We ran r²SCAN on the Ba-Ni-Ga compound BaNi<sub>2</sub>Ga<sub>5</sub> in Immm, orthorhombic and found that its nearest neighbours (Ni–Ga) is 2.28 Å and its nearest neighbours (Ba–Ga) is 3.44 Å. We ran r²SCAN on Na<sub>7</sub>O<sub>2</sub>I<sub>3</sub> in I4/mmm, tetragonal and found that its r2SCAN gap without the coupling is 2.91 eV.